crystal; space group; functional; atomic volume [Å³/atom]
HfZn2Ge; P4/mmm; DFT-r2SCAN; 16.1
RaPuCl6; R-3; r2SCAN+rVV10; 32.5
Mg3PtAg; Cmcm; DFT-r2SCAN; 17.6
BaMg3Pt2; C2/m; DFT-r2SCAN; 22.7